Simulation summary

compound & symmetry & case & method & remark & result \\
\hline
RaSrBr4 & #166 & Vac_Br^× (10-fold site), 24-atom supercell, referenced to the pure elements & r2SCAN & - & formation energy 4.38 eV \\
Zn4SSe2Te & Amm2 & neutral Zn vacancy (next to 2 S and 2 Se), 32-atom cell, from the pure elements & LDA & doubtful: it includes the strain energy of another functional's geometry & formation energy 2.75 eV \\
CuBS2 & #122 & Rh_Cu, 1 out of 8 & DD-r²SCANH & - & theoretical HOMO-LUMO energy gap ΔEHL 1.128 eV \\
ZnCd2In3P3Se3 & #8 & - & PBEsol & - & longitudinal wave velocity of the polycrystalline aggregate 4.272 km s⁻¹; transverse sound velocity vt of the polycrystalline aggregate 2.203 km s⁻¹; elastic Debye temperature θD 248.7 K \\
CsMg2Cd2As3 & P4mm & neutral Cs vacancy, 32-atom cell, from the pure elements & HSE06 & doubtful: it includes the strain energy of another functional's geometry & formation energy 3.02 eV \\
CsTl2NbTe4 (1 0 0) surface & #121 & 12.3 Å thick & PBEsol & - & IP 5.14 eV \\
HgZnSSe & Cm & Te substituting for S (next to 1 Hg and 3 Zn), 1 in 9 & r²SCAN+SOC & doubtful: it includes the strain energy of another functional's geometry & substitution energy 0.39 eV \\
cubic zirconium pyrovanadate & #205 & - & LDA & doubtful: it includes the strain energy of another functional's geometry & formation enthalpy -2.98 eV atom⁻¹ \\